{"formula": "Mg2ScSi2", "sg": "Pmc21", "xc": "r2SCAN meta-GGA", "ρ_calc [g/cm³]": 2.64, "decomposition energy (negative if stable) [meV atom⁻¹]": 108, "cohesion energy [eV per atom]": 3.72, "density of states at the Fermi energy [per eV per atom]": 0.43}
{"formula": "AgGeAsO6", "sg": "P312", "xc": "r2SCAN meta-GGA", "ρ_calc [g/cm³]": 6.19, "decomposition energy (negative if stable) [meV atom⁻¹]": 107, "cohesion energy [eV per atom]": 4.02}
{"formula": "TiHfSe3", "sg": "P-31c", "xc": "r2SCAN+rVV10", "ρ_calc [g/cm³]": 7.15, "cohesion energy [eV per atom]": 5.38, "density of states at the Fermi energy [per eV per atom]": 0.285}
{"formula": "Mg2ZrAu", "sg": "Pmc21", "xc": "r2SCAN meta-GGA", "ρ_calc [g/cm³]": 6.93, "decomposition energy (negative if stable) [meV atom⁻¹]": 68, "cohesion energy [eV per atom]": 3.48, "density of states at the Fermi energy [per eV per atom]": 0.56}
{"formula": "Ti2Hf", "sg": "P6/mmm", "xc": "r2SCAN meta-GGA", "ρ_calc [g/cm³]": 7.93, "decomposition energy (negative if stable) [meV atom⁻¹]": -17, "cohesion energy [eV per atom]": 5.26, "density of states at the Fermi energy [per eV per atom]": 0.57}
{"formula": "RhHfO2(BO3)", "sg": "Cc", "xc": "r2SCAN meta-GGA", "ρ_calc [g/cm³]": 7.83, "decomposition energy (negative if stable) [meV atom⁻¹]": 84, "cohesion energy [eV per atom]": 6.46}
{"formula": "MgAl3GeN5", "sg": "P21", "xc": "r2SCAN meta-GGA", "ρ_calc [g/cm³]": 3.77, "decomposition energy (negative if stable) [meV atom⁻¹]": 8, "cohesion energy [eV per atom]": 5.30}
{"formula": "Sn4As2Se", "sg": "Cmcm", "xc": "r2SCAN+rVV10", "ρ_calc [g/cm³]": 6.52, "decomposition energy (negative if stable) [meV atom⁻¹]": 34, "cohesion energy [eV per atom]": 3.40, "density of states at the Fermi energy [per eV per atom]": 0.21}
{"formula": "Al2MgSiN4", "sg": "Pmn21", "xc": "r2SCAN+rVV10", "ρ_calc [g/cm³]": 3.22, "decomposition energy (negative if stable) [meV atom⁻¹]": 4, "cohesion energy [eV per atom]": 5.71}
{"formula": "BiFeZr", "sg": "F-43m", "xc": "r2SCAN meta-GGA", "ρ_calc [g/cm³]": 9.41, "decomposition energy (negative if stable) [meV atom⁻¹]": 205, "cohesion energy [eV per atom]": 4.33, "density of states at the Fermi energy [per eV per atom]": 0.44}
{"formula": "InTiO3", "sg": "P63/mmc", "xc": "r2SCAN+U", "ρ_calc [g/cm³]": 5.81, "decomposition energy (negative if stable) [meV atom⁻¹]": 174, "density of states at the Fermi energy [per eV per atom]": 0.40}
{"formula": "AlHTe", "sg": "Immm", "xc": "r2SCAN+rVV10", "ρ_calc [g/cm³]": 2.94, "cohesion energy [eV per atom]": 3.02}